Computed values

GeNH<sub>6</sub>F (R3m, no. 160); PBEsol+D3 (remark: doubtful); directionally averaged hole effective mass (harmonic mean) 6.125 m0
C3H6N8 (P-1); HSE06+D3(BJ) (remark: doubtful); directionally averaged hole effective mass (harmonic mean) 2.588 m0
ScAlGe<sub>2</sub>O<sub>7</sub> (C2, no. 5); PBEsol; directionally averaged hole effective mass (harmonic mean) 3.538 m0; G<sub>Hill</sub> 47.35 GPa; Young's modulus (Voigt–Reuss–Hill average) 128.8 GPa; Poisson's ratio ν<sub>H</sub> in the Hill approximation 0.360; longitudinal wave velocity of the polycrystalline aggregate 7.030 km s⁻¹
PbCsSiO<sub>3</sub>F (P-6m2, no. 187); LAK (remark: doubtful); directionally averaged hole effective mass (harmonic mean) 0.892 m0
Sr4Zr3HfO12 (P4/mmm), at 2 GPa; r2SCAN (remark: doubtful); directionally averaged hole effective mass (harmonic mean) 1.257 m0
C30H36Br2N2O4 (P-1), at 0.5 GPa; vdW-DF2 (remark: doubtful); directionally averaged hole effective mass (harmonic mean) 3.076 m0
Cd<sub>2</sub>Mg<sub>2</sub>S<sub>2</sub>SeTe (Amm2, no. 38); r2SCAN; directionally averaged hole effective mass (harmonic mean) 0.467 m0
VNbO5 (P4/nmm), -0.75% uniaxial strain along [100]; r²SCAN+rVV10; directionally averaged hole effective mass (harmonic mean) 2.200 m0